Computed values

Crystal & Symmetry & System & Method & Remark & Result \\
\hline
Si2N2O & Cmc21 & Ti on Si's site, net spin 0 μB at charge 0 and 1 μB at charge -1 & DFT-HSE06 & such energies were too low in their lab check & E_em for electron capture at q = 0 (vertical, if radiative) 1.34 eV; vertical photoionization energy for electron emission from charge state -1 3.27 eV; vertical optical emission energy, defect to valence band, charge -1 before capture 3.33 eV; vertical valence-band-to-defect transition energy, initial charge 0 5.26 eV \\
Zr atom inserted into amorphous Ru50Ti50 & - & relaxed from the largest voids, mean over sites & DFT-r2SCAN & this method missed its lab check; a learned potential made the glass; single hops understate the barrier to diffusion & migration barrier of the lowest-energy single hop, relative to its starting site 1.31 eV \\
free-standing (010) slab of monoclinic (P21/c) Hf0.5Zr0.5O2 with 6 cation layers & - & Hf and Zr in alternate planes, at +3% biaxial strain, bare & r2SCAN+rVV10 & not checked against measurements & absolute vacuum-level difference between the two surfaces 0.01 eV \\
first intermediate in the aqueous cleavage of the B-O bond of BF2-OSi(OH)3 (a cluster model of borosilicate glass) by OH⁻ with N(CH3)4⁺ & - & 3 further explicit waters, etchant at 1 mol/L, its parts already together, associative path; at this point: adduct & ωB97M-V/SMD//B3LYP-D4 & - & Wiberg bond order (WBO) of the boron–oxygen bond to the leaving group 0.81; IAO partial charge of the central B 0.98 e; charge of the departing O atom in the intrinsic atomic orbital basis -0.92 e \\
InGaZnO4 glass & - & reaction Zn-O + NH3 → Zn-NH2 + H-O of one molecule with one Zn-O bond, lowest found in a search over such bonds & rev-vdW-DF2 on r2SCAN+rVV10 geometries & the same calculation in r2SCAN+rVV10 missed its lab check on reaction energies; a learned potential made the glass; the search is unsure in glasses with a metal; the attacked bond doesn't fully break & energy change on reaction, starting from the free gas and the gas-free glass (negative when favoured) -0.20 eV \\
ZrSiO4 & I41/amd & vacancy of O, net spin 0 μB at charge 0 and 1 μB at charge -1 & DFT-HSE06 & such values missed their lab check & energy released on relaxing charge state 0 from the equilibrium geometry of charge state -1 to its own 0.84 eV; electron–phonon coupling strength (Huang–Rhys factor) in charge state 0, from the geometry of charge state -1 16; effective mode energy in charge state 0, one-dimensional 0/-1 configuration coordinate 41 meV; effective mode energy in charge state -1, one-dimensional 0/-1 configuration coordinate 38 meV; 0 K emission peak width (FWHM) for capture of a VBM hole by the -1 charge state 0.53 eV \\
rutile TiO2 supercell (16 formula units) with 1 Zn substituting for Ti and 2 F for O & - & lowest arrangement found, stress-free, space group Cm & DFT-PBEsol & not checked against measurements & calculated energy band gap 2.0 eV \\
diamond-cubic Ge & - & (Al(Ge)–F(i)) defect complex, in its lowest form at each charge & DD-r2SCAN & - & minimum principal component of the elastic dipole tensor, charge state -2, Fermi level at the valence band maximum (positive for expansion) 1.1 eV; middle principal elastic dipole moment at charge -2, Fermi level at VBM (sign convention: positive expands the crystal) 7.1 eV; maximum eigenvalue of the elastic dipole tensor P_ij for q = -2 and E_F = E_VBM (positive = expansive) 7.1 eV \\